Calculated properties

1. N2 adsorbed on Ru(0001) precovered with 9.8 O per nm², 1.02 nm² cell: rev-vdW-DF2 (remark: this method missed its lab check on clean surfaces) adsorption energy E_ads (negative = bound) -0.56 eV, ΔΔE_ads vs. clean surface (positive = weaker binding) 0.18 eV
2. SiH3Cl adsorbed on Si-terminated TaSi2(10-12) precovered with 7.9 CH3 per nm², 1.53 nm² cell: optB88-vdW//rev-vdW-DF2 (remark: the same calculation in rev-vdW-DF2 missed its lab check on clean surfaces; the surface itself rearranges; an adsorbed state may be short-lived; it may split as it lands; the layer has a lower arrangement that the search missed) adsorption energy E_ads (negative = bound) -0.24 eV, ΔΔE_ads vs. clean surface (positive = weaker binding) 0.57 eV
3. MoO2I2 adsorbed on Mo(321) precovered with 12.6 NH per nm², 1.11 nm² cell: rev-vdW-DF2 (remark: this method missed its lab check on clean surfaces; it may split as it lands) adsorption energy E_ads (negative = bound) -4.07 eV
4. Al(N(CH3)2)2(iPr-amd) adsorbed on Al/Cu-terminated η2-CuAl(001) (axes b < c < a), iPr-amd: N,N'-diisopropylacetamidinate: RPBE//rev-vdW-DF2 (remark: the same calculation in rev-vdW-DF2 missed its lab check) adsorption energy E_ads (negative = bound) -0.36 eV, formation energy relative to Al(s), CH₄(g), NH₃(g) and H₂(g) 11.36 eV
5. GaMe3 adsorbed on β-Si3N4(0001) with 6.0 Cl and 6.0 NH per nm², coverage 0.67 per nm², intact: ωB97M-V//r²SCAN+rVV10 (remark: not checked against measurements; at best metastable, as a reacted form is lower in r2SCAN+rVV10) adsorption energy (negative if bound) -0.42 eV
6. SiH₃(NiPr₂) bound to hydroxylated monoclinic HfO₂(001), areal density of bridging OH 7.6/nm², non-dissociative adsorption, θ = 0.95 nm⁻²: RPBE-D3//r²SCAN+rVV10 (remark: not checked against measurements) adsorption energy (negative if bound) -0.70 eV
7. AlH(CH3)2 adsorbed on Al-terminated RuAl(100) precovered with 1.9 chd per nm², 1.61 nm² cell, chd: 1,3-cyclohexadiene: optB88-vdW//rev-vdW-DF2 (remark: the same calculation in rev-vdW-DF2 missed its lab check on clean surfaces) adsorption energy E_ads (negative = bound) -2.07 eV
8. SiMe4 adsorbed on chlorinated rutile TiO2(110), with 2.6 terminal Cl and 2.6 bridging Cl per nm², non-dissociative adsorption, θ = 0.87 nm⁻²: HSE06-D3//r²SCAN+rVV10 (remark: not checked against measurements; depends on the slab's thickness; at best metastable, as a reacted form is lower in r2SCAN+rVV10) adsorption energy (negative if bound) -0.81 eV
9. acetylacetone (enol) adsorbed on bare monoclinic ZrO2(001), non-dissociative adsorption, θ = 0.93 nm⁻²: RPBE-D3//r²SCAN+rVV10 (remark: the surface is metastable, as it has a lower form; at best metastable, as a reacted form is lower in r2SCAN+rVV10; a bond of the surface opens) adsorption energy (negative if bound) -1.78 eV
10. EtOH adsorbed on hydroxylated α-Al2O3(1-102), with 4.1 terminal OH and 4.1 bridging OH per nm², non-dissociative adsorption, θ = 0.82 nm⁻²: ωB97M-V//r²SCAN+rVV10 (remark: not checked against measurements) adsorption energy (negative if bound) -1.87 eV
11. H₂(ads) on Si-terminated t-WSi₂(112) with preadsorbed Si (14.5 nm⁻²), A = 1.24 nm²: rev-vdW-DF2 (remark: this method missed its lab check on clean surfaces; the surface itself rearranges; the layer rearranges into a lower form than its reference; an adsorbed state may be short-lived; the search may have missed a lower arrangement of the layer) adsorption energy E_ads (negative = bound) -0.25 eV, ΔΔE_ads vs. clean surface (positive = weaker binding) -0.19 eV
12. Co(CO)₄ on the Al/Co-terminated (110) surface of CoAl at an initial H coverage of 4.4 atoms nm⁻², A = 0.91 nm²: rev-vdW-DF2 (remark: this method missed its lab check on clean surfaces; it may split as it lands) adsorption energy E_ads (negative = bound) -3.80 eV
13. Hf(NMe2)4 adsorbed on bare NiO(100), coverage 0.73 per nm², intact: HSE06-D3//r²SCAN+rVV10 (remark: not checked against measurements; no Hubbard U) adsorption energy (negative if bound) -3.01 eV
14. Ni(Me-amd)2 adsorbed on Al/Ni-terminated NiAl(110) precovered with 4.9 CN per nm², 1.64 nm² cell, Me-amd: N,N'-dimethylacetamidinate: optB88-vdW//rev-vdW-DF2 (remark: the same calculation in rev-vdW-DF2 missed its lab check on clean surfaces) adsorption energy E_ads (negative = bound) -3.72 eV, ΔΔE_ads vs. clean surface (positive = weaker binding) -0.21 eV
15. SiHMe3 adsorbed on bare bixbyite Y2O3(111), non-dissociative adsorption, θ = 0.52 nm⁻²: r²SCAN+rVV10 (remark: not checked against measurements; at best metastable, as a reacted form is lower in r2SCAN+rVV10) adsorption energy (negative if bound) -0.91 eV
16. Al(CH₃)₃/I-covered γ-TiAl(110) (Al-terminated, 6.6 I/nm²), A = 1.37 nm²: optB88-vdW//rev-vdW-DF2 (remark: the same calculation in rev-vdW-DF2 missed its lab check on clean surfaces; the surface itself rearranges; may include a further rebuilding of the surface) adsorption energy E_ads (negative = bound) -0.66 eV
17. Al(CH3CH(CH2)CH3)2(Me-amd) adsorbed on Al-terminated Ni2Al3(10-11), Me-amd: N,N'-dimethylacetamidinate: r²SCAN+rVV10//rev-vdW-DF2 (remark: the same calculation in rev-vdW-DF2 missed its lab check) adsorption energy E_ads (negative = bound) -2.49 eV, formation energy relative to Al(s), CH₄(g), NH₃(g) and H₂(g) 7.15 eV
18. MgCp2 adsorbed on amorphous SiO2 with 4.1 OH per nm², coverage 0.69 per nm², intact: HSE06-D3//r²SCAN+rVV10 (remark: the same calculation in r2SCAN+rVV10 missed its lab check; partly dissociated, with a bond stretched by over 18%; one small patch, and a learned potential made the glass; the surface is metastable, as it has a lower form) adsorption energy (negative if bound) -1.19 eV
19. Co(CO)₄ on Si-terminated CoSi₂(111) with 8.1 H atoms per nm² preadsorbed, A = 1.12 nm²: r²SCAN+rVV10//rev-vdW-DF2 (remark: the same calculation in rev-vdW-DF2 missed its lab check on clean surfaces; the layer has a lower arrangement that the search missed) adsorption energy E_ads (negative = bound) -2.07 eV, ΔΔE_ads vs. clean surface (positive = weaker binding) 0.01 eV
20. Si(OEt)4 adsorbed on hydroxylated rutile SnO2(110), with 4.7 terminal OH and 4.7 bridging OH per nm², non-dissociative adsorption, θ = 0.78 nm⁻²: ωB97M-V//r²SCAN+rVV10 (remark: not checked against measurements; depends on the slab's thickness) adsorption energy (negative if bound) -0.96 eV
21. Zr(NEtMe)4 adsorbed on bare InP(110), non-dissociative adsorption, θ = 0.51 nm⁻²: r²SCAN+rVV10 (remark: this method missed its lab check) adsorption energy (negative if bound) -2.17 eV
22. Ni(CO)₄ at Ni-terminated Ni₂Si(100) (δ phase, b < a < c axis convention) precovered by 3.8 Cl per nm², A = 1.05 nm²: RPBE//rev-vdW-DF2 (remark: the same calculation in rev-vdW-DF2 missed its lab check on clean surfaces; the layer rearranges into a higher form than its reference, and a lower one may exist; it may split as it lands) adsorption energy E_ads (negative = bound) -0.51 eV
23. Sn(NMe2)4 adsorbed on bare In0.5Ga0.5As(110), non-dissociative adsorption, θ = 0.51 nm⁻²: rev-vdW-DF2//r²SCAN+rVV10 (remark: the same calculation in r2SCAN+rVV10 missed its lab check; partly dissociated, with a bond stretched by over 18%; the alloy is an ordered stand-in) adsorption energy (negative if bound) -1.83 eV
24. AlH3(N(CH3)3) adsorbed on Rh(111) precovered with 1.3 hfac per nm², 1.57 nm² cell, hfac: hexafluoroacetylacetonate: optB88-vdW//rev-vdW-DF2 (remark: the same calculation in rev-vdW-DF2 missed its lab check on clean surfaces; it may split as it lands) adsorption energy E_ads (negative = bound) -4.56 eV
25. SiH2Cl2 adsorbed on Ni/Si-terminated NiSi(111) precovered with 1.7 CH2CHCH2 per nm², 1.16 nm² cell: r²SCAN+rVV10//rev-vdW-DF2 (remark: the same calculation in rev-vdW-DF2 missed its lab check on clean surfaces) adsorption energy E_ads (negative = bound) -0.44 eV, ΔΔE_ads vs. clean surface (positive = weaker binding) -0.02 eV
26. adsorption system of MoCl₅ on hydroxylated In₂O₃(111) (bixbyite), 3.4 bridging OH nm^-2, non-dissociative adsorption, θ = 0.56 nm⁻²: r²SCAN+rVV10 (remark: not checked against measurements; partly dissociated, with a bond stretched by over 18%; at best metastable, as a reacted form is lower in r2SCAN+rVV10; a bond of the surface opens) adsorption energy (negative if bound) -3.70 eV
27. CHF₃/GaAs(110), clean surface, non-dissociative adsorption, θ = 0.74 nm⁻²: rev-vdW-DF2//r²SCAN+rVV10 (remark: the same calculation in r2SCAN+rVV10 missed its lab check) adsorption energy (negative if bound) -0.20 eV
28. CH₃C(CH₂)NH₂ adsorbed on the Al/Cu-terminated (101) surface of θ-CuAl₂: r²SCAN+rVV10//rev-vdW-DF2 (remark: the same calculation in rev-vdW-DF2 missed its lab check) adsorption energy E_ads (negative = bound) -1.19 eV, formation energy relative to CH₄(g), NH₃(g) and H₂(g) 2.45 eV
29. atomic Cl adsorbed on Ru/Si-terminated CsCl-type RuSi(110) precovered with 2.1 tmm per nm², 0.97 nm² cell, tmm: trimethylenemethane: r²SCAN+rVV10//rev-vdW-DF2 (remark: the same calculation in rev-vdW-DF2 missed its lab check on clean surfaces) adsorption energy E_ads (negative = bound) -3.30 eV, ΔΔE_ads vs. clean surface (positive = weaker binding) -0.24 eV
30. AlMe2(OiPr) adsorbed on W(110), with half a layer of O in threefold hollows (2×1), coverage 0.88 per nm², intact: r²SCAN+rVV10 (remark: not checked against measurements; counts from the monomer, though the vapour can be largely dimers; at best metastable, as a reacted form is lower in r2SCAN+rVV10) adsorption energy (negative if bound) -2.44 eV
31. atomic F adsorbate/Ir(100) system: optB88-vdW//rev-vdW-DF2 (remark: the same calculation in rev-vdW-DF2 missed its lab check) adsorption energy E_ads (negative = bound) -3.87 eV, formation energy (reference species: HF(g), H₂(g)) -0.07 eV
32. HCOOH adsorbed on the bare (111) facet of Pd, non-dissociative adsorption, θ = 0.95 nm⁻²: vdW-DF2 (remark: the same calculation in r2SCAN+rVV10 missed its lab check) adsorption energy (negative if bound) -0.46 eV